Calculated properties

## Ga-Zn-O in the amorphous phase (Ga:Zn at. ratio 2:1), O atom (bonded to 3 Ga; 2.77 Å from the defect) at an O vacancy holding one H (charge +1; as H on metal; the missing O was bonded to 2 Ga and 1 Zn; nearest metals Zn at 1.9 Å, Ga at 2.0 Å, Ga at 2.5 Å, Ga at 3.1 Å and Ga at 3.2 Å)
r2SCAN meta-GGA results
remark: such values missed their lab check; a learned potential made the glass
quadrupole coupling C_Q of ¹⁷O: 6.65 MHz
field-gradient asymmetry η: 0.31

## Ga-Zn-O in the amorphous phase (Ga:Zn at. ratio 5:1), O atom (bonded to 2 Ga and 1 Zn at 1.82 to 1.93 Å), defect-free, quenched sample 4
r2SCAN meta-GGA results
remark: such values missed their lab check; a learned potential made the glass
quadrupole coupling C_Q of ¹⁷O: 5.75 MHz
field-gradient asymmetry η: 0.25

## non-crystalline In–Ga–Zn oxide with [In]:[Ga]:[Zn] = 3:1:1, O atom (bonded to 2 In and 2 Zn at 1.94 to 2.32 Å), defect-free, quenched sample 5
HSE06 on r²SCAN geometries results
remark: such values missed their lab check; a learned potential made the glass
quadrupole coupling C_Q of ¹⁷O: -1.75 MHz

## non-crystalline In–Ga–Zn oxide with [In]:[Ga]:[Zn] = 1:2:1, O atom (bonded to 2 In, 1 Ga and 1 Zn; 3.87 Å from the defect) at interstitial H (charge -1; as H on metal; nearest metals Ga at 1.6 Å, Zn at 2.1 Å, In at 2.8 Å, Zn at 3.0 Å and Zn at 3.2 Å)
LAK on r²SCAN geometries results
remark: such values missed their lab check; a learned potential made the glass; usually not the lowest form at this charge
quadrupole coupling C_Q of ¹⁷O: -0.72 MHz

## In-Ga-O in the amorphous phase (In:Ga at. ratio 2:1), O atom (bonded to 2 In and 1 Ga; 3.83 Å from the defect) at an O vacancy (charge +2; the missing O was bonded to 2 In and 1 Ga; nearest metals Ga at 2.1 Å, In at 2.3 Å, In at 2.4 Å, In at 3.4 Å and In at 3.6 Å)
LAK on r²SCAN geometries results
remark: such values missed their lab check; a learned potential made the glass
quadrupole coupling C_Q of ¹⁷O: 4.11 MHz

## amorphous In-Ga-Zn oxide (In:Ga:Zn = 2:1:2), O atom (bonded to 2 In and 2 Zn; 3.01 Å from the defect) at an O vacancy (charge +2; the missing O was bonded to 1 In, 1 Ga and 2 Zn; nearest metals Ga at 2.1 Å, Zn at 2.4 Å, In at 2.6 Å, Zn at 2.8 Å and In at 3.1 Å)
HSE06 on r²SCAN geometries results
remark: such values missed their lab check; a learned potential made the glass; includes a lasting rearrangement of the glass
quadrupole coupling C_Q of ¹⁷O: 2.21 MHz

## non-crystalline In–Ga–Zn oxide with [In]:[Ga]:[Zn] = 5:1:6, O atom (bonded to 2 In, 1 Ga and 1 Zn at 1.84 to 2.52 Å), defect-free, quenched sample 7
HSE06 on r²SCAN geometries results
remark: such values missed their lab check; a learned potential made the glass
quadrupole coupling C_Q of ¹⁷O: 3.35 MHz

## InGaZnO4 (amorphous, low density, 5.53 g/cm³), O atom (bonded to 1 In, 1 Ga and 1 Zn; 2.83 Å from the defect) (the lower in coupling of 2 such) at an O vacancy holding two H (charge 0; as two H on metals; the missing O was bonded to 3 In and 1 Ga; nearest metals Ga at 1.9 Å, In at 2.3 Å, In at 2.4 Å, In at 2.8 Å and Zn at 3.3 Å)
HSE06 on r²SCAN geometries results
remark: such values missed their lab check; a learned potential made the glass; includes a lasting rearrangement of the glass; the sign means little, as η is near 1
quadrupole coupling C_Q of ¹⁷O: -5.03 MHz

## In-Ga-O in the amorphous phase (In:Ga at. ratio 1:5), O atom (bonded to 1 In and 2 Ga at 1.84 to 2.15 Å), defect-free, quenched sample 8
r2SCAN meta-GGA results
remark: such values missed their lab check; a learned potential made the glass; the sign means little, as η is near 1
quadrupole coupling C_Q of ¹⁷O: -4.78 MHz
field-gradient asymmetry η: 0.98

## In-Ga-O in the amorphous phase (In:Ga at. ratio 1:2), O atom (bonded to 2 In and 1 Ga; 3.24 Å from the defect) at interstitial H (charge -1; as H on metal; nearest metals In at 1.8 Å, In at 2.0 Å, Ga at 2.7 Å, Ga at 2.9 Å and Ga at 3.0 Å)
LAK on r²SCAN geometries results
remark: such values missed their lab check; a learned potential made the glass; usually not the lowest form at this charge; the sign means little, as η is near 1
quadrupole coupling C_Q of ¹⁷O: -4.05 MHz

## non-crystalline In–Ga–Zn oxide with [In]:[Ga]:[Zn] = 1:3:6, O atom (bonded to 2 Ga and 2 Zn; 3.03 Å from the defect) at an O vacancy (charge 0; the missing O was bonded to 2 Ga and 2 Zn; nearest metals Ga at 1.5 Å, Zn at 1.6 Å, Zn at 2.3 Å, Ga at 2.7 Å and Ga at 3.5 Å)
r2SCAN meta-GGA results
remark: such values missed their lab check; a learned potential made the glass
quadrupole coupling C_Q of ¹⁷O: -2.45 MHz
field-gradient asymmetry η: 0.34

## non-crystalline In–Ga–Zn oxide with [In]:[Ga]:[Zn] = 3:2:1, O atom (bonded to 2 In, 1 Ga and 1 Zn; to 2 In and 1 Ga without the defect; 3.47 Å from the defect) at an O vacancy holding two H (charge +2; as one H on metal and a hydroxyl; the missing O was bonded to 2 In, 1 Ga and 1 Zn; nearest metals Zn at 1.8 Å, Ga at 1.9 Å, In at 2.8 Å, In at 2.8 Å and In at 3.2 Å)
HSE06 on r²SCAN geometries results
remark: such values missed their lab check; a learned potential made the glass
quadrupole coupling C_Q of ¹⁷O: 3.21 MHz

## Ga-Zn-O in the amorphous phase (Ga:Zn at. ratio 1:5), O atom (bonded to 1 Ga and 3 Zn; 3.80 Å from the defect) at an O vacancy (charge +2; the missing O was bonded to 1 Ga and 2 Zn; nearest metals Zn at 2.2 Å, Zn at 2.3 Å, Ga at 2.7 Å, Ga at 3.1 Å and Zn at 3.3 Å)
r2SCAN meta-GGA results
remark: such values missed their lab check; a learned potential made the glass; includes a lasting rearrangement of the glass
quadrupole coupling C_Q of ¹⁷O: 2.50 MHz
field-gradient asymmetry η: 0.73

## In-Zn-O in the amorphous phase (In:Zn at. ratio 1:3), O atom (bonded to 2 In and 2 Zn at 1.95 to 2.21 Å), defect-free, quenched sample 5
r2SCAN meta-GGA results
remark: such values missed their lab check; a learned potential made the glass
quadrupole coupling C_Q of ¹⁷O: 2.32 MHz
field-gradient asymmetry η: 0.47

## non-crystalline In–Ga–Zn oxide with [In]:[Ga]:[Zn] = 1:1:2, O atom (bonded to 1 In, 1 Ga and 2 Zn; 3.57 Å from the defect) at an O vacancy (charge +2; the missing O was bonded to 2 In and 2 Zn; nearest metals Zn at 2.3 Å, In at 2.3 Å, In at 2.4 Å, Zn at 2.9 Å and Zn at 3.2 Å)
HSE06 on r²SCAN geometries results
remark: such values missed their lab check; a learned potential made the glass; includes a lasting rearrangement of the glass
quadrupole coupling C_Q of ¹⁷O: 4.16 MHz

## non-crystalline In–Ga–Zn oxide with [In]:[Ga]:[Zn] = 1:4:1, O atom (bonded to 2 In and 1 Ga; 2.81 Å from the defect) at an O vacancy holding one H (charge +1; as H on metal; the missing O was bonded to 3 Ga; nearest metals Ga at 1.7 Å, Ga at 1.9 Å, Ga at 2.4 Å, Ga at 3.6 Å and Ga at 3.8 Å)
LAK on r²SCAN geometries results
remark: such values missed their lab check; a learned potential made the glass
quadrupole coupling C_Q of ¹⁷O: 4.93 MHz

## non-crystalline In–Ga–Zn oxide with [In]:[Ga]:[Zn] = 2:3:1, O atom (bonded to 1 In and 2 Ga at 1.86 to 2.27 Å), defect-free, quenched sample 5
HSE06 on r²SCAN geometries results
remark: such values missed their lab check; a learned potential made the glass
quadrupole coupling C_Q of ¹⁷O: 5.97 MHz

## Ga-Zn-O in the amorphous phase (Ga:Zn at. ratio 1:1), O atom (bonded to 2 Ga and 1 Zn; 2.78 Å from the defect) at an O vacancy (charge 0; the missing O was bonded to 2 Ga and 1 Zn; nearest metals Ga at 1.2 Å, Ga at 1.7 Å, Zn at 2.7 Å, Ga at 3.1 Å and Zn at 3.3 Å)
LAK on r²SCAN geometries results
remark: such values missed their lab check; a learned potential made the glass
quadrupole coupling C_Q of ¹⁷O: 4.88 MHz

## non-crystalline In–Ga–Zn oxide with [In]:[Ga]:[Zn] = 1:3:2, O atom (bonded to 2 Ga and 1 Zn; 3.50 Å from the defect) at an O vacancy holding two H (charge +2; as one H on metal and a hydroxyl; the missing O was bonded to 1 Ga and 3 Zn; nearest metals Zn at 1.8 Å, Zn at 1.9 Å, Ga at 2.2 Å, Zn at 2.9 Å and Ga at 3.3 Å)
HSE06 on r²SCAN geometries results
remark: such values missed their lab check; a learned potential made the glass
quadrupole coupling C_Q of ¹⁷O: -4.32 MHz

## non-crystalline In–Ga–Zn oxide with [In]:[Ga]:[Zn] = 2:1:3, O atom (bonded to 1 In, 1 Ga and 1 Zn; 3.72 Å from the defect) at an O vacancy holding one H (charge -1; as H on metal; the missing O was bonded to 2 In and 1 Ga; nearest metals Ga at 2.0 Å, In at 2.4 Å, In at 2.4 Å, Zn at 3.1 Å and Ga at 3.1 Å)
r2SCAN meta-GGA results
remark: such values missed their lab check; a learned potential made the glass; it may ionize in a larger cell; metals trap two of the electrons, and in HSE06 such forms are almost never as stable as charge +1; includes a lasting rearrangement of the glass
quadrupole coupling C_Q of ¹⁷O: 4.59 MHz
field-gradient asymmetry η: 0.13

## non-crystalline In–Ga–Zn oxide with [In]:[Ga]:[Zn] = 4:1:1, O atom (bonded to 4 In; 3.26 Å from the defect) at interstitial H (charge -1; as H on metal; nearest metals In at 1.8 Å, Zn at 2.0 Å, In at 2.6 Å, Ga at 3.0 Å and Ga at 3.2 Å)
r2SCAN meta-GGA results
remark: such values missed their lab check; a learned potential made the glass; usually not the lowest form at this charge; the sign means little, as η is near 1
quadrupole coupling C_Q of ¹⁷O: 1.92 MHz
field-gradient asymmetry η: 0.97

## amorphous In-Zn oxide (In:Zn = 1:5), O atom (bonded to 4 Zn at 1.92 to 1.99 Å), defect-free, quenched sample 5
r2SCAN meta-GGA results
remark: such values missed their lab check; a learned potential made the glass
quadrupole coupling C_Q of ¹⁷O: -1.41 MHz
field-gradient asymmetry η: 0.46

## a-Ga2O3, O atom (bonded to 3 Ga; 3.91 Å from the defect) at interstitial H (charge -1; as a hydroxyl; nearest metals Ga at 2.4 Å, Ga at 2.4 Å, Ga at 2.5 Å, Ga at 3.0 Å and Ga at 3.2 Å)
HSE06 on r²SCAN geometries results
remark: such values missed their lab check; a learned potential made the glass; metals trap two of the electrons
quadrupole coupling C_Q of ¹⁷O: 5.44 MHz